DFT results

compound, space group, functional, result
lead tetraborate, Pmn21, "a calculation of effective masses (r2SCAN on HSE06's structure, without spin-orbit coupling)", electron effective mass for density of states calculations 0.64 m_0; DOS effective mass m_d* for holes 2.10 m_0; average effective mass of holes 2.02 m_0; minimum energy separation to the next conduction band for states near the CBM 0.81 eV; effective electron mass m_n* in the direction of lowest mass 0.64 m_0; maximum directional electron effective mass 0.69 m_0
TiTa4W3, Pmmm, r²SCAN, elongation of the Wulff polyhedron 1; flatness of the equilibrium crystal shape 1.017; Wulff-shape surface energy Σγ_hkl A_hkl/ΣA_hkl 2.89 J/m2; formation energy at a particle size of 5 nm 0.329 eV/atom; sphericity Ψ of the equilibrium particle shape 0.94